Calculated properties

MgZnHfO4 in #8; RPA@r2SCAN; mixing energy relative to Zn2HfO4 and Mg2HfO4 in the C2/m structure 4.127 meV atom⁻¹